First-principles data

With AM05, we obtain for BiTiO₃ (space group R3m, no. 160) (on the lattice of BiAlO3) a near-Fermi-level density of states (DOS, window half-width ≈ 0.2 eV) of 0.445 states/eV per atom.
Calculations on WNiAl₂ (space group Fm3̄m, no. 225) (on the lattice of NbNiAl2) with PBE yield a near-Fermi-level density of states (DOS, window half-width ≈ 0.2 eV) of 0.878 states/eV per atom, an average Fermi velocity of 3.468 10⁵ m/s and a maximum atom-resolved spin moment of 0.028 μ_B.